Calculated properties

Compound  Space group  Case  Theory  Result
rocksaline MgMoN2  -  +2% uniaxial strain along [0001], other dimensions held  DD-r2SCANH  computed bandgap energy 1.41 eV
Ba10CaLa  No. 139  +1% biaxial strain in the (100) plane  r2SCAN  computed bandgap energy 0.00 eV
GeSi6C  P3m1  -  PBEsol  ΔHf 0.29 eV per atom
AgGa3As2Te2  P-4m2  -  PET-OMat-S (machine-learned potential)  lowest optical-branch frequency at the BZ center (negative for an imaginary mode) 30.27 cm⁻¹
C40 VSi2  P6422  -  optPBE-vdW  density of states within about 0.2 eV of the Fermi energy 0.587 states/eV per atom
SrPb5Te6  No. 12  +4.5% biaxial strain in the (010) plane  PET-MAD-S 1.6 (machine-learned potential)  volume 37.5 Å³ per atom
Rb2HfI6  No. 148  -  HSE06+D3  computed bandgap energy 3.22 eV
CaZrN2  No. 166  at 12 GPa  r2SCAN  ΔV/V0 -5.859 %